Computed values

When manganese at the iron position (MnFe) (next to 8 Fe) in cubic Fe5Si3 (#229) (with 10% manganese) is calculated with r2SCAN, the density of electronic states g(E) within roughly 0.4 eV on either side of the Fermi level is 0.367 states/eV per atom, the spin polarization near the Fermi level is 90.23 %, the net spin magnetization integrated over the cell is 7 μ_B and the maximum site-projected spin moment is 2.870 μ_B.
We ran r2SCAN+SOC on tetragonal Sn3Mg4Ba2Sb (#115) and found that its density of electronic states g(E) within roughly 0.4 eV on either side of the Fermi level is 0.204 states/eV per atom.
When a neutral zinc-site vacancy (VZn) (3-fold site) in monoclinic Zn3ScMg (#11) (40-atom supercell) is calculated with HSE12, the density of electronic states g(E) within roughly 0.4 eV on either side of the Fermi level is 0.365 states/eV per atom.
When germanium at the indium position (GeIn) in monoclinic InLa2SrN (#10) (sublattice concentration 1/6) is calculated with r2SCAN+SOC, the density of electronic states g(E) within roughly 0.4 eV on either side of the Fermi level is 0.423 states/eV per atom.